Simulation summary

Lu2IrPd (Fm-3m), wavelength: 633, thickness: 10 | GGA-PBEsol | smallest principal value of ħω_p: 5.82 eV | median-to-maximum ratio of the plasma frequencies along the three principal axes: 1 | reflectance R at λ = 633 nm: 59 % | −ε1/ε2 at 633 nm: 0.48 | perceptual lightness L*: 77 | colour coordinate a*: 0.00
Cu4ThLi (F-43m), wavelength: 633, thickness: 10 | GGA-PBE | smallest principal value of ħω_p: 3.75 eV | reflectance R at λ = 633 nm: 49 % | −ε1/ε2 at 633 nm: 0.12 | perceptual lightness L*: 77 | colour coordinate a*: -1 | b*: -4
SrPt2Ga2 (P4/nmm), wavelength: 633, thickness: 10 | r²SCAN | smallest principal value of ħω_p: 3.16 eV | median-to-maximum ratio of the plasma frequencies along the three principal axes: 1 | reflectance R at λ = 633 nm: 64 % | −ε1/ε2 at 633 nm: 0.67 | perceptual lightness L*: 83 | colour coordinate a*: -1
AuVTi2 (P42/mmc), wavelength: 633, thickness: 10 | r²SCAN | smallest principal value of ħω_p: 2.44 eV | reflectance R at λ = 633 nm: 69 % | −ε1/ε2 at 633 nm: 0.46 | perceptual lightness L*: 85 | colour coordinate a*: 0.00 | b*: 7
TiTaS4 (P2/m), wavelength: 633, thickness: 10 | r²SCAN | smallest principal value of ħω_p: 1.00 eV | reflectance R at λ = 633 nm: 39 % | −ε1/ε2 at 633 nm: 0.00 | perceptual lightness L*: 68 | colour coordinate a*: -3 | b*: 18
GaCu2Sr (R-3m), wavelength: 633, thickness: 10 | r2SCAN+rVV10 | smallest principal value of ħω_p: 2.51 eV | median-to-maximum ratio of the plasma frequencies along the three principal axes: 1 | spectral width of the transparent region above the lowest plasmon frequency: 0.00 eV | reflectance R at λ = 633 nm: 72 % | −ε1/ε2 at 633 nm: 1.47 | perceptual lightness L*: 82
Pd2MgLiSb2 (I-42d) | r²SCAN | smallest principal value of ħω_p: 6.25 eV | solar absorptance αs (flat surface): 25 % | −ε1/ε2 at 633 nm: 4.38 | reflectance R at λ = 633 nm: 87 % | luminous transmittance in daylight (10 nm film): 78 %
AgCa2O3 (Immm) | r2SCAN+rVV10 | smallest principal value of ħω_p: 0.22 eV | solar absorptance αs (flat surface): 66 % | −ε1/ε2 at 633 nm: 0.00 | reflectance R at λ = 633 nm: 39 %
PtBiBa2O6 (Fm-3m) | r²SCAN | smallest principal value of ħω_p: 3.19 eV | solar absorptance αs (flat surface): 65 % | luminous transmittance in daylight (200 nm film): 3 %
AlLiGe (P4/nmm), wavelength: 250, thickness: 10 | GGA-PBEsol | smallest principal value of ħω_p: 1.24 eV | median-to-maximum ratio of the plasma frequencies along the three principal axes: 1 | reflectance R at λ = 250 nm: 76 % | −ε1/ε2 at 250 nm: 1.70 | perceptual lightness L*: 78 | colour coordinate a*: -1
CuLi4H3 (R-3m) | r²SCAN | smallest principal value of ħω_p: 0.97 eV | solar absorptance αs (flat surface): 54 % | median-to-maximum ratio of the plasma frequencies along the three principal axes: 1
OsMgBa2O6 (Fm-3m) | r²SCAN | smallest principal value of ħω_p: 1.60 eV | solar absorptance αs (flat surface): 79 % | luminous transmittance in daylight (200 nm film): 37 % | reflectance R at λ = 633 nm: 18 % | −ε1/ε2 at 633 nm: 0.00 | ΔR between polarizations at 633 nm: 0 points